DFT results

## Cd3HgZnTe5 (space group Cm), Ga(Cd) center (site 3 of 3), 1/9 substitution
DFT-PBEsol results
unit-cell parameter a: 15.10 Å
lattice parameter b: 4.507 Å
cell parameter along the c axis: 11.09 Å
average distance from the dopant site to its 4 nearest neighbors: 2.704 Å
per-atom volume change ΔV/V_0: -0.049 %

## Ga2TeSe (space group P63mc), sheet, 3 layers
rev-vdW-DF2 results
remark: doubtful
ionization potential (IP): 5.66 eV

## TiNbRu4Al2 (space group R-3m), neutral V(Ru) center (next to 4 Al, 3 Nb and 1 Ti), 32-atom simulation cell
DFT-PBE results
average outward movement of the atoms coordinating the defect site: -0.036 Å
largest displacement magnitude among host-lattice atoms: 0.071 Å

## PbSnS2 (space group Amm2), two-dimensional (2D) nanosheet, 2 ML
DFT (LDA) results
remark: doubtful
EA: 3.01 eV